orthorhombic RbLiCdSeS (No. 20) by rMS-RPBEl → calculated E_g 2.19 eV
cubic RhPS (No. 198) by MACE-MPA-0 (machine-learned potential) → highest Γ-point phonon frequency of the simulation cell 391.6 cm^-1
rhombohedral Lu2RuNi3 (No. 166), -3.6% biaxial strain in the (10-10) plane by rev-vdW-DF2 → electronic density of states near the Fermi level (within about 0.2 eV) 0.912 states/eV per atom
Y2CdCu3 (P4mm) by r²SCAN → basal-plane ρ_e-ph at room temperature 17.25 micro-ohm cm, phonon-induced electrical resistivity in the c direction at room temperature 43.95 micro-ohm cm, EPC constant λ 0.253, mean free path of electrons at room temperature 11.03 nm